First-principles data

Calculations on AgAu4Al in P-6m2 with PET-OMat-S (machine-learned potential) yield a c11 of 149.7 GPa, a c12 of 136.4 GPa, a c13 of 83.18 GPa, a c33 of 189.1 GPa and a c44 of -2.29 GPa.
With vdW-DF-C09, we obtain for rhombohedral ordered Sn0.25Si0.75O2 in #160 (remark: doubtful: it includes the strain energy of another functional's geometry) a formation energy of -2.15 eV per atom.
With r²SCAN, we obtain for trigonal GaIn7GeSe7 in #156 a density of states within about 0.4 eV of the Fermi energy of 0.135 states/eV per atom.
With GGA-PBEsol, we obtain for ZnGa2S4 in P1 (remark: doubtful) an avg. NN distance r_NN of 2.287 Å.
Calculations on monoclinic SnSiO3 in #8 with SevenNet-l3i5 (machine-learned potential) yield a frequency of the lowest Γ-point optical mode (negative values denote imaginary frequencies) of 50.95 cm-1.
Calculations on monoclinic Zn2FeMg2O5 in #12 with r²SCAN yield a max. atomic spin moment m_s of 3.610 μ_B.
Calculations on trigonal ordered InAs0.5Sb0.5 in #156 with PET-MAD-S 1.6 (machine-learned potential) (remark: without LO-TO splitting) yield a maximum zone-center phonon frequency (no LO-TO splitting) of 205 cm-1.
Calculations on orthorhombic Zn3SeTe2 in #44 with Stillinger-Weber (force field) yield a B_0 of 69 GPa.
Calculations on Zr3Al3C5 in P63/mmc with SevenNet-0 (machine-learned potential) yield a formation energy of -0.59 eV per atom.
Calculations on WMoS2Se2 in Pm (-3% biaxial strain in the (001) plane) with GFN1-xTB (tight binding) (remark: doubtful: it relaxed to a cell whose proportions differ from the given one's by over 8%; without LO-TO splitting) yield a maximum zone-center phonon frequency (no LO-TO splitting) of 411 cm-1.
Calculations on monoclinic Pb6SiC5 in #8 with GGA-PBEsol yield a formation energy of 1.14 eV per atom.
With GGA-PBE, we obtain for orthorhombic Ni6CoMn in #25 a net magnetization of 1.09 μB per atom.